HSE06 gives rhombohedral Ca1 La2 O6 Sn1 [R3, rhombohedral] a theoretical smallest direct gap of 5.755 eV.

HSE03+SOC predicts that tetragonal Cd3 Hg2 S5 [I-4m2, tetragonal] has a theoretical band gap of 1.17 eV.

HSE06 gives tetragonal As2 Ga4 P1 Sb1 [I-4, tetragonal] (uniaxially strained by -1% along [110]) a mean transverse strain of 0.220 %.

LDA predicts that Be4Se3O [P-43m] (-2% uniaxial strain along [110]) has a lowest optical phonon at the zone centre (negative if imaginary) of 144.3 cm⁻¹, a mean electronic relative permittivity of 6.203 and a long-wavelength refractive index (mean over directions) of 2.491.